compound	space group	system	method	remark	result
Σ5 (310)[001] symmetrical tilt grain boundary of CsCl-type RuAl with interstitial nitrogen	-	solute concentration per unit boundary area: 1.18 nm⁻²	r²SCAN	-	minimum N-Al distance 1.80 Å; minimum N-Ru distance 2.11 Å; net atomic charge of the N solute from Bader analysis -2.10 e; Δδ<sub>n</sub> (normal expansion, relative to clean GB) 0.07 Å
Al	Fm-3m	complex of off-centre F_Al with one N interstitial, separated by 2.74 Å, 1 host atom adjacent to both, 3 Al around F, 4 Al around N, 108-site supercell	r²SCAN	-	minimum N-Al distance 1.85 Å
Ir-Al compound IrAl	Pm-3m	nitrogen interstitial defect, a further low-energy position, N adjacent to 4 Al and 2 Ir, 1.50 Å off the closest undisplaced Ir site	r²SCAN	the real crystal is probably full of vacancies, unlike this ideal one	minimum N-Al distance 1.92 Å; minimum N-Ir distance 1.97 Å